Simulation summary

MS-B86bl gives a ruthenium-for-cobalt substitution (Ru_Co) (site 3 of 4) in Rh3Co4 (R3m, no. 160) (doped with 25% ruthenium) an electronic density of states near the Fermi level (within about 0.4 eV) of 1.224 states/eV per atom, a spin polarization P close to the Fermi level of -17.16 %, a total magnetic moment per cell of 7.299 Bohr magnetons and a maximum spin magnetic moment on a single atom of 2.068 Bohr magnetons.

r2SCAN gives a neutral Sr-on-Ca antisite (site 2 of 2) in SrCa2YSe4 (P2/m) (32-atom cell) an electronic density of states near the Fermi level (within about 0.4 eV) of 0.269 states/eV per atom.

HSE06 gives a thallium-for-indium substitution (Tl_In) in Mg4Pd3In (P4/mmm, no. 123) (doped with 12.5% thallium) an electronic density of states near the Fermi level (within about 0.4 eV) of 0.290 states/eV per atom.

MS-PBEl predicts that Mo2V2S7Se (P1, no. 1) has an electronic density of states near the Fermi level (within about 0.4 eV) of 0.506 states/eV per atom.